First-principles data

According to r²SCAN ΔSCF on r²SCAN+rVV10 geometries, an O atom (in C5H7O2; bonded to C, and to Si of the surface; O-C 1.27 Å, O-surface Si 1.92 Å) of reacted acetylacetone (enol) (split into C5H7O2 (on Si) and H (on O)) on dehydrated amorphous SiO2 surface exposing strained silicon atoms and bearing 1.4 free OH groups per square nanometer (θ = 0.69 nm⁻²) (remark: not checked against measurements; one small patch, and a learned potential made the glass; the surface is metastable, as it has a lower form; other products may be lower) has a core-level shift (CLS) of O 1s with respect to O bound to C in the free acetylacetone molecule of 1.25 eV, an initial-state part of the O 1s shift (relative to O bonded to C in gaseous Hacac) of 2.13 eV and a final-state (screening) part of the O 1s shift (relative to O bonded to C in gaseous Hacac) of -0.88 eV.
According to scalar-relativistic Hartree-Fock, an isolated Nb⁰–Cd⁰ atom pair (lowest electronic state found, relative to the separated-atom limit) (remark: not checked against measurements) has a V(r = 2.2 Å) of 3.055 eV, a V(r = 2.4 Å) of 1.460 eV, a V(r = 2.6 Å) of 0.658 eV and a V(r = 2.8 Å) of 0.269 eV.
At the r²SCAN+rVV10 level, an isolated Sr atom on suspended single-layer h-BN with a V_B defect whose 3 nearest-neighbour atoms are replaced by O (at the site where it adsorbs) (remark: this method missed its lab check) shows a distance from the sheet's mid-plane of 2.31 angstrom.
According to harmonic transition-state theory on r²SCAN+rVV10//rev-vdW-DF2, the elementary step CH3NC(CH3)NCH2* + O* → CH3NC(CH3)NCH* + OH* on Ru(10-11) (remark: the same calculation in rev-vdW-DF2 missed its lab check on barriers) has a log10 of the forward rate constant in s⁻¹ at 200 °C, per site at unit coverages of -0.4, a log10 of the forward rate constant in s⁻¹ at 300 °C, per site at unit coverages of 2.1, a log10 of the forward rate constant in s⁻¹ at 400 °C, per site at unit coverages of 3.8 and a log10 of the reverse reaction rate per site in s⁻¹ at unit coverages and 300 °C of 2.1.
According to r²SCAN+rVV10, tricarbonyl(trimethylenemethane)ruthenium adsorbed on a full inhibitor layer of bis(dimethylamino)dimethylsilane (bound by SiMe2(NMe2)2 + H* → SiC4H12N* + C2H7N; 1.4 per nm²), less one molecule per cell, on Cu2O(100) model of the Cu native oxide, with 5.6 bridging OH sites per nm² (surface cell area 1.43 nm²) has a closest O···H contact, O of the molecule to H of the surface of 2.20 angstrom, a Δz of the precursor's Ru from the undisturbed layer's top heavy atom, positive above it of 0.4 angstrom and a sum of the Bader net atomic charges over the adsorbed molecule of -0.03 e.
At the DFT-r2SCAN level, RuAl(110) (CsCl structure type) with a single Si atom adsorbed per surface supercell (A = 101 Å² per surface cell) (remark: not checked against measurements) shows a share of surface-reflected electrons that conserve k∥ of 0.75 and an electron band-switching probability on reflection of 0.33.
According to RPBE, O interstitial at the asymmetric Σ75 (3 -4 0)/(2 -11 10) grain boundary in bcc Mo (52.2°) (site at rank 27 of 142 in descending stability according to a machine-learned interatomic potential, solute atoms per area 0.67 nm⁻²) (remark: not checked against measurements; the solute changed the boundary's structure) has an energy change on moving the solute from its most stable site in bulk Mo to this site (negative if bound) of -2.38 eV.
At the DFT-HSE06 level, an O vacancy with added NH near the a-Al2O3/a-InGaZnO4 interface (0.7 Å into the a-InGaZnO4 from interface 2) (remark: one site in one model; the passivant doesn't stay bonded at the defect) shows an integrated spin density in charge state +4 of 0.00 μ_B.
According to rev-vdW-DF2, the reaction IrCl(CO)3* + Si* → Ir(CO)3* + SiCl* on Si-terminated IrSi(011) (axes b < a < c) has an Ir-Cl bond length in the transition state (breaking bond) of 3.17 angstrom, a Cl-Si bond length in the transition state (forming bond) of 2.20 angstrom, a rigid-slab imaginary frequency at the first-order saddle point, given as a positive number of 20 cm^-1, a Q_ads^TS (Bader, net) of 0.07 e and a zero-point energy correction to the forward activation energy of -0.01 eV.
According to G0W0@r²SCAN + r²SCAN relaxation energies, N_{O} in rutile germanium oxide (P4_2/mnm) (remark: the host's gap may be too narrow; not converged with the cell's size; not checked against measurements) has a trap level Et − Ev (0/-) of 2.60 eV.
At the DFT-r2SCAN level, InAs (F-43m) with Se on 3.12% of the As sites (5.6×10²⁰ cm⁻³) (periodic array of neutral dopants, at the undoped r2SCAN+rVV10 lattice, no spin-orbit coupling) (remark: the same calculation in HSE06 missed its lab check; the sampled k-points may miss some valleys) shows a Fermi energy EF above the valence-band maximum (VBM) of 1.438 eV, an optical band gap widening of 1.422 eV, a m*_opt (electrons) of 0.240 m_e and a plasma energy Ep without background dielectric screening of 1.79 eV.
At the DFT (LDA) level, vacancy-compensated Ca-doped Pca2₁ ZrO2, Ca on 3.12% of cation sites and vacancies on 1.56% of O sites ((001) film, +2% biaxial strain, Zr31CaO63 SQS cell, homogeneous polarization switching via the tetragonal phase) (remark: not checked against measurements; the tetragonal structure is no minimum here, so the path may pass by others) shows a ΔE(reversed − initial), same dopant site occupancy of 9.9 meV per formula unit and a half the switched polarization along c of 45.8 μC cm⁻².
According to PBEsol on rescaled r²SCAN geometries, the Ti-O pair (Ti on Al's site and interstitial O) in CuAl2 (I4/mcm) (θ phase structure, 96-site supercell) (remark: not checked against measurements; the interaction reaches far, so further shells and periodic images may matter) has an Eb of the most stable configuration found (Eb > 0 for attraction) of 0.044 eV.
At the r²SCAN ΔSCF level, O_{i}-Sn_{In} in InGaZnO4 (IGZO) (P2/m) (Ga and Zn ordered in rows, charge +1, on the In site with 6 O at 2.15 to 2.21 Å and the O site with 1 Ga at 1.94 Å and 3 In at 2.21 to 2.23 Å, atom: O with 1 O at 1.45 Å, 1 Ga at 1.91 Å and 1 In at 2.18 Å, part of the defect) (remark: such values missed their lab check) shows an O 1s binding energy minus its site-averaged value in the defect-free lattice of 2.25 eV, an initial-state contribution to the O 1s core-level shift relative to the average over O sites in the perfect crystal of 1.86 eV and a final-state term of the O 1s CLS (referenced to the mean of all O sites in the defect-free bulk) of 0.39 eV.
According to HSE06 ΔSCF, a Hf atom (bonded to 6 O at 1.93 to 2.23 Å; 5.9 Å into the amorphous HfO2 from the interface) in a stack of amorphous Al2O3 capped with amorphous HfO2 (remark: atoms' shifts narrowly missed their lab check; one small model of the interface; the frozen core made Hf's shifts 21% too large in test molecules) has a Hf 4f core-electron binding energy shift (ΔCEBE), with the a-HfO2 interior average set to zero of -0.33 eV.
At the r²SCAN+rVV10 level, a Pbcn ZrO2 (100) slab in vacuum (6 cation layers) (5.0 × 5.6 × 5.2 Å cell setting, bare surfaces, lateral lattice parameters relaxed, areas from the unrelaxed slab) (remark: not checked against measurements; the Pbcn crystal isn't quite a minimum; the film left that phase as it relaxed, and what it became depends on the search) shows a distance between cation planes 1 and 2, counting from the side with the higher vacuum potential of 2.549 angstrom, a distance between cation planes 2 and 3, counting from the side with the higher vacuum potential of 2.715 angstrom, a distance between cation planes 3 and 4, counting from the side with the higher vacuum potential of 2.372 angstrom, a distance between cation planes 4 and 5, counting from the side with the higher vacuum potential of 2.725 angstrom and a distance between cation planes 5 and 6, counting from the side with the higher vacuum potential of 2.305 angstrom.
According to r²SCAN with HSE06 band edges + a polaron self-interaction correction, Zr_{Al} in AlAs (aluminum arsenide) (remark: such peaks were too low in GaN; this method missed its lab check on levels) has a peak emission energy Eem for hole capture at charge 0 (if radiative) of 1.33 eV.
According to r²SCAN+rVV10, the initially bare amorphous HfO2 surface at an adsorbed HF coverage of 2.5 nm⁻² (1.20 nm² supercell) (remark: a rebuilt layer, which a real surface needn't reach; from a provisional projection; one patch of a glass that a learned potential made) has an ICOHP_avg,before of retained Hf–O back bonds for surface Hf that ends up bonded to 1 added F of -5.56 eV and a mean ICOHP of the intact Hf–O back bonds after modification, for surface Hf bonded to 1 added F of -4.59 eV.
At the optB88-vdW//rev-vdW-DF2 level, the reaction CH2C* → CH2* + C* on Si-terminated ZrSi2(021) (axes c < a < b) (remark: not checked against measurements) shows a reaction energy with each species adsorbed separately of -0.37 eV.
At the r²SCAN+rVV10 level, the band of the bend of NH bonded to two Si (the 2nd highest in wavenumber of 4 such; one mode per cell) at the reacting site after the step N-H* + Si(nPr)Cl3 → N-Si(nPr)Cl2* + HCl on (0001) surface of β-Si3N4 bearing 6.0 NH2 and 6.0 NH per square nanometer (1.5 nm² surface cell) (remark: such values missed their lab check in r2SCAN+rVV10; the product may have lower forms) shows a harmonic vibrational wavenumber ν̃ of 1216 cm^-1 and a vibrational wavenumber in the harmonic approximation with hydrogen exchanged for deuterium of 1012 cm^-1.
According to scalar-relativistic r²SCAN, an isolated pair of neutral Na and Y atoms (lowest electronic state found) has an energy gap between the two lowest electronic configurations found at 2 Å of 0.58 eV, an energy gap between the two lowest electronic configurations found at 2.2 Å of 0.52 eV, an energy gap between the two lowest electronic configurations found at 2.4 Å of 0.39 eV, an energy gap between the two lowest electronic configurations found at 2.6 Å of 0.23 eV, an energy gap between the two lowest electronic configurations found at 2.8 Å of 0.08 eV and an energy gap between the two lowest electronic configurations found at 3 Å of 0.07 eV.
According to r²SCAN+rVV10, the reaction OH* + tBuCOOH → O2CtBu* + H2O (tBuCOOH = pivalic acid) on a-Al2O3 with a surface OH coverage of 7.2 per nm² (surface cell area 1.11 nm²) (remark: one patch of a glass that a learned potential made; other bonds change too; the slab has a lower form) has a length of the new Al-O bond in the product of 1.84 angstrom.
At the HSE06 + Boltzmann transport with a constant mean free path level, CaF2-type PtGa2 (r2SCAN lattice parameters and atomic positions) (remark: not checked against measurements) shows a transverse orbital magnetoresistance Δρ/ρ at Bλ = 100 T nm (averaged over three axes) of 0.42 %, a transverse orbital magnetoresistance Δρ/ρ at Bλ = 1000 T nm (averaged over three axes) of 15 %, an orbital Δρ/ρ (B ∥ I, three-axis average, Bℓ = 100 T nm) of 0.32 % and an orbital Δρ/ρ (B ∥ I, three-axis average, Bℓ = 1000 T nm) of 9.6 %.
According to r²SCAN on r²SCAN+rVV10 geometries, a surface Ti atom (bonded to 5 O, and to N of the adsorbate; 0.9 Å below the adsorbate-free surface's top heavy atom) beside the adsorbed product of the step SiMe3(NMe2) → SiMe3* + NMe2* on clean rutile TiO2(110) (θ = 0.87 nm⁻²) (remark: the product may have lower forms) has an initial-state Bader charge of Ti (no core hole) of 2.23 e and an atoms-in-molecules (AIM) charge on Ti with the core vacancy present and its charge counted of 2.02 e.
According to rev-vdW-DF2, Rh(CH2CHCH2)2 adsorbed on Rh(211) has a Bader net charge Q_ads of -0.18 e, a ΔΦ upon adsorption (1 adsorbate per 1.07 nm²) of -0.83 eV and an upper end of the adsorbate's harmonic vibrational spectrum of 3072 cm^-1.
According to ωB97X-D3(BJ), gaseous CF3C≡CF⁺ (doublet, cation of: tetrafluoropropyne) has a lowest F Hirshfeld atomic charge of 0.00 e, a most positive fluorine Hirshfeld atomic charge of 0.19 e, a lowest C Hirshfeld atomic charge of 0.16 e, a most positive carbon Hirshfeld atomic charge of 0.36 e, a minimum Hirshfeld atomic spin population ρs(F) of 0.00 and a highest fluorine atomic spin population (Hirshfeld) of 0.11.
According to r²SCAN+rVV10 with PBEsol's Born charges and ε∞, perovskite-type BaTiO3 (monodomain R3m phase under 0% (001) epitaxial strain, pseudocubic axes chosen so that a ≤ b, 0 K, lattice vectors fixed) (remark: this method missed its lab check; the cell is polar, so this may be a frozen ferroelectric's response) has a lowest principal static dielectric constant of 29.2, a second-largest principal static dielectric constant of 58.3 and a max. principal static k-value of 60.4.
According to ωB97M-V//ωB97X-D3(BJ), the gas-phase dissociative electron attachment e⁻ + AlH2(OiPr) → AlH2⁻ + OiPr (remark: not checked against measurements) has a 0 K thermochemical threshold energy of 3.93 eV.
According to ωB97M-V/SMD//B3LYP-D4, the first intermediate in the aqueous cleavage of the Si-Ge bond of Si(GeH3)F2-GeH3 (a cluster model of SiGe) by F⁻ (3 further explicit waters, etchant at 1 mol/L, associative path; at this point: adduct) has a WBI of the Si–Ge bond to the leaving group of 0.91, a central Si atomic charge (IAO) of 1.29 e and a leaving-germanium IAO charge of 0.15 e.
At the r²SCAN-D4/SMD//B3LYP-D4 level, the aqueous cleavage of the Si-Ge bond of Si(GeH3)2F-GeH3 (a cluster model of SiGe) by F⁻ (3 further explicit waters, etchant at 1 mol/L, associative path) (remark: this method missed its lab check; no saddle was found, so a constrained structure stands in for it; in ωB97M-V/SMD it lies below a neighboring minimum, so is no barrier from that side) shows a ΔG of TS1 for Si-F bond formation at 25 °C with respect to the separate reactants of 32.8 kJ mol⁻¹ and a Gibbs energy ΔG of transition state 3 (silicon–oxygen bond formation) at 25 °C with respect to the reactants at infinite separation of 48.9 kJ mol⁻¹.
At the PBEsol on r²SCAN+rVV10 geometries level, the Zn_Li defect at the (11-20) 180° domain wall in R3c LiNbO3 (Y-wall geometry, charge state +1, defect at (0.25, 0.25, 0.25) in the paraelectric parent's rhombohedral setting, one defect per 82 Å² of wall area) (remark: not checked against measurements; uncorrected for its images' field, which can attract the wall) shows a defect–wall interaction energy, with attraction counted as positive of 0.008 eV and a magnitude of the defect energy difference between the two domains of 0.003 eV.
At the r²SCAN+rVV10 level, antipolar orthorhombic (Pbca) HfO2 with Sr on 3.12% of the cation sites and compensating vacancies on 1.56% of the O sites (clamped to the polar phase's (111) plane at +2% biaxial strain, in its own lowest orientation, one quasi-random Hf31SrO63 cell) (remark: not checked against measurements) shows a shortest edge length of the pseudo-cubic unit cell of 5.061 angstrom, a bpc (apc ≤ bpc ≤ cpc) of 5.109 angstrom and a longest pseudocubic lattice constant of 5.281 angstrom.